First-principles data

reaction Ru(MeCp)2(g) + 12 H2(g) → Ru(s) + 5/2 C2H4(g) + 7 CH4(g) by RPBE//rev-vdW-DF2 (remark: this method missed its lab check, putting depositions too far uphill) → ΔE_el for the reaction -8.25 eV, Gibbs free energy of reaction at 200 °C and 1 bar partial pressure of each gas -5.35 eV, Gibbs free energy of reaction at 300 °C and 1 bar partial pressure of each gas -5.11 eV, Gibbs free energy of reaction at 400 °C and 1 bar partial pressure of each gas -4.82 eV
balanced reaction MoCl4(g) + 2 CH3CH(CH3)OH(g) ⟶ Mo(s) + 4 HCl(g) + 2 CH3C(CH3)O(g) by RPBE//rev-vdW-DF2 (remark: this method missed its lab check, putting depositions too far uphill) → ΔE_el for the reaction 1.87 eV, Gibbs free energy of reaction at 200 °C and 1 bar partial pressure of each gas -0.59 eV, Gibbs free energy of reaction at 300 °C and 1 bar partial pressure of each gas -1.00 eV, Gibbs free energy of reaction at 400 °C and 1 bar partial pressure of each gas -1.42 eV
reaction RhF6(g) + 3 chd(g) → Rh(s) + 3 C6H6(g) + 6 HF(g), chd: 1,3-cyclohexadiene by optB88-vdW//rev-vdW-DF2 (remark: this method missed its lab check, putting depositions too far uphill) → ΔE_el for the reaction -7.61 eV, Gibbs free energy of reaction at 200 °C and 1 bar partial pressure of each gas -11.02 eV, Gibbs free energy of reaction at 300 °C and 1 bar partial pressure of each gas -11.68 eV, Gibbs free energy of reaction at 400 °C and 1 bar partial pressure of each gas -12.35 eV